compound  system  method  remark  result
molybdenum segregated at the Rh(111)∥TiN(001) coincidence interface  one solute atom per 1.00 nm², matched at 16:11 surface cells, rotated by 4.3°, TiN strained by 2.4% and -0.8%  r2SCAN  not checked against measurements; an idealized interface, with no sites tried inside the TiN; the host has moments that may be an artifact  free-surface segregation energy, solute on the TiN fracture surface, referenced to a substitutional site in bulk rhodium (negative if bound) 5.11 eV
fcc Rh Σ5 (001) twist grain boundary containing In  one solute atom per 0.72 nm²  r2SCAN  not checked against measurements  free-surface segregation energy, ΔE_seg^FS, relative to substitutional solute in bulk Rh, for the lowest-energy site on either fracture surface (negative = segregation favored) -1.45 eV
Ag at the Rh/β-Si3N4 coincidence phase boundary, (111) plane of Rh against (0001) plane of β-Si3N4  one solute atom per 1.56 nm², matched at 25:3 surface cells, rotated by 30°, Si3N4 strained by 2% and 2%  r2SCAN  not checked against measurements; an idealized interface, with no sites tried inside the Si3N4; the host has moments that may be an artifact; the fracture surfaces are metastable  E_seg^FS, solute from a bulk substitutional site in Rh to the Rh fracture surface (negative = binding) -1.04 eV
Co at the coincidence-site interface formed by joining Rh(111) to Ti(0001)  one solute atom per 1.00 nm², matched at 16:13 surface cells, rotated by 13.9°, Ti strained by 1.6% and 1.6%  r2SCAN  not checked against measurements; an idealized interface, with no sites tried inside the Ti; a lower structure may exist; the conductor would break within itself first  E_seg^FS, solute from a bulk substitutional site in Rh to the Rh fracture surface (negative = binding) -0.23 eV